Simulation summary

r2SCAN+rVV10 predicts that the (110) surface of Nb2MoNi (space group P4/mmm) (9.1 Å film) has a work function φ of 4.60 eV.
PBEsol gives Sn substituting for As in Ti2As (space group Pnma) (1 in 8) an energy of substitution of 2.17 eV.
LDA predicts that the (100) surface plane of Rh$_3$Al (space group I4/mmm) (7.6 Å thick layer) has a DOS within ~0.2 eV of E$_F$ of 1.122 states/eV per atom.
r2SCAN predicts that neutral Zr on the Al site (Zr$_\text{Al}$) in Zr$_2$Pd$_4$ZnAl (space group P-3m1) (72-atom supercell) has an average outward breathing displacement of the defect's nearest neighbours of 0.056 Å and a maximum atomic displacement in the host lattice of 0.088 Å.
LDA predicts that the (11-20) surface plane of AgZnGa (space group P3m1) (5.8 Å thick layer) (remark: doubtful) has a DOS within ~0.2 eV of E$_F$ of 0.348 states/eV per atom.
r2SCAN+SOC gives the (11-20) surface plane of NaLiZnTe$_2$ (space group P3m1) (11.0 Å thick layer) a calculated band gap of 1.95 eV.
r2SCAN predicts that a neutral Sn vacancy (V$_\text{Sn}$) (site 2 of 3) in Ni$_2$InSn (space group Pmm2) (24-atom supercell, referenced to the pure elements) has a formation energy of 2.54 eV.
r2SCAN gives a (100)-oriented film of BaPdInSn$_2$ (thickness ≈ 10 Å, indices referred to the ordered cell, Cd substituted for the outermost In) a calculated band gap of 0.00 eV.